First-principles data

CuZn2AlS4 (I-4) by r²SCAN -> average volume per atom 18.9 Å3/atom
Sr2(CO3)(SeO3) (Pm) by GGA-PBEsol -> magnetic moment per atom 0.00 μ_B/atom